DFT results

the (10-10) hexagonal Pd1 Pt3 surface (P6_3/mmc) (9.4 Å film) was studied in r2SCAN (remark: doubtful), where its DOS near E_F (about ±0.2 eV) equals 1.115 states/eV per atom.
Within r2SCAN+rVV10, CuFeBr3I (P1) is found to have a maximum local spin moment of 3.756 Bohr magnetons.
Ti_Hf (11-fold site) in trigonal Co1 Hf6 P2 (P31m) (1 in 36) was studied in r2SCAN, where its unit-cell parameter a equals 7.289 Å, its cell length c equals 3.472 Å, its average bond length at the dopant site (11 nearest neighbors) equals 2.961 Å and its per-atom volume change ΔV/V_0 equals -0.384 %.
monoclinic Pt1 Se6 Sn2 (C2/m) was studied in LAK (remark: doubtful: it includes the strain energy of another functional's geometry), where its formation energy per atom equals -0.4 eV per atom.